Computed values

- Cs6TlPb8 [R-3]: r²SCAN, from the Fermi surface average unscreened plasma frequency 2.08 eV
- BeIn2Te4 [I-4]: r²SCAN+rVV10 density ρ 5.62 g/cm3, cohesion energy 3.18 eV/atom
- KCo2Se2 [I4/mmm, tetragonal]: r²SCAN+rVV10 ΔHf -0.60 eV/atom
- PbSc2Br4Cl4 [P2, monoclinic]: rev-vdW-DF2 cell volume per atom 30.0 Å^3/atom
- YZn2Ga6P8 [R-3m, rhombohedral]: PBEsol, quasi-harmonic to first order mean linear thermal expansivity at room temperature calculated with the PBEsol functional 6.2 ppm/K, linear thermal expansivity α averaged from 300 K to 1000 K using the PBEsol functional 7.0 ppm/K, thermodynamic Gruneisen parameter γth from PBEsol at room temperature 0.80, PBEsol thermal pressure coefficient at room temperature 1.49 MPa/K
- Nb6SnBi [Pm-3, cubic]: PBEsol shear modulus G 54 GPa, Young's modulus of elasticity 147 GPa
- YSb2O4I [P4/mmm, tetragonal]: r²SCAN+rVV10 computed direct band gap 1.73 eV
- BePdS2 [P-4m2, tetragonal]: r²SCAN ΔHf -0.83 eV/atom
- θ-copper dialuminide: r²SCAN+rVV10, from the Fermi surface average unscreened plasma frequency 8.57 eV
- La2AcIn [P4/mmm, tetragonal]: anisotropic Eliashberg theory in r²SCAN anisotropic Eliashberg Tc (r2SCAN) 12.8 K
- Pd5CdAs [P4/mmm, tetragonal]: r²SCAN+rVV10 solar absorptance αs (flat surface) 38 %, localized surface plasmon resonance quality factor −ε1/ε2 at 633 nm 0.23, reflectivity R(λ = 633 nm) 60 %, daylight transmittance at a film thickness of 10 nm 22 %, variation of reflectance R with polarisation at 633 nm 2 points, mean imaginary relative permittivity ε″ due to interband transitions in the 800–2500 nm range 33.5
- Pr4Sc5Rh7O24 [P21]: r²SCAN density ρ 6.86 g/cm3, formation energy ΔEcp relative to the most competing phases 44 meV per atom
- Be (beryllium) [Pm-3n, cubic]: r²SCAN total magnetic moment per atom 0.00 μB per atom
- LiAlBr4 (lithium tetrabromoaluminate) [P21/m, monoclinic]: PBEsol ΔHf -1.26 eV/atom
- half-Heusler YNiBi: HSE06 computed direct band gap 1.24 eV
- Ge(TeO3)2 [P21, monoclinic]: r²SCAN ΔHf -1.27 eV/atom
- ZrCuGeP [P4/nmm]: r²SCAN cell volume per atom 15.7 Å^3/atom
- Th2Si(P2O7)3 [P-1]: PBEsol density ρ 3.90 g/cm3
- Co3Ge2Si [P-62m]: r²SCAN ΔHf -0.12 eV/atom
- RuOsBeO [Pmc21, orthorhombic]: r²SCAN ΔHf -1.39 eV/atom
- Ga2Al3 [P4/mmm, tetragonal]: r²SCAN density ρ 4.32 g/cm3, formation energy ΔEcp relative to the most competing phases 40 meV per atom, N(EF) 0.35 per eV per atom
- BaB8O6 [C2/m, monoclinic]: r²SCAN ΔHf -1.72 eV/atom
- ScTaC2 [P4/mmm, tetragonal]: r²SCAN density ρ 9.00 g/cm3, formation energy ΔEcp relative to the most competing phases 62 meV per atom, cohesion energy 7.57 eV/atom, N(EF) 0.16 per eV per atom
- LiSbSe2 [Fdd2]: r²SCAN r2SCAN starting-point direct band gap 0.71 eV
- ScHfZr2 [P-6m2, hexagonal]: PBE cell volume per atom 23.4 Å^3/atom
- Ca5MgP4 [Pm, monoclinic]: r²SCAN+rVV10 density ρ 2.28 g/cm3, formation energy ΔEcp relative to the most competing phases 23 meV per atom, cohesion energy 3.98 eV/atom
- MgCN2 [R-3m]: r²SCAN high-frequency dielectric constant 3.21, min ω_opt(Γ) 260 1/cm, highest zone-centre phonon wavenumber with the longitudinal-optical (LO) correction 2284 1/cm, reciprocal effective permittivity for polarons (1/ε∞ − 1/ε0) 0.1879
- RbAu [Pnma]: the Wannier-Mott model (on r²SCAN's masses and permittivity) a_exc (Wannier-Mott) 15.7 Å, exciton binding energy in the hydrogenic Wannier model 0.064 eV
- BaPtIn3 [I4mm, tetragonal]: r²SCAN ΔHf -0.69 eV/atom
- TaNiP [Pnma, orthorhombic]: r²SCAN cell volume per atom 12.7 Å^3/atom
- PtCu2Au7AlO2 [R3m, rhombohedral]: r²SCAN+rVV10 density ρ 15.62 g/cm3, cohesion energy 4.59 eV/atom, N(EF) 0.24 per eV per atom
- RbSCN [R3m]: r²SCAN+rVV10 cell volume per atom 23.5 Å^3/atom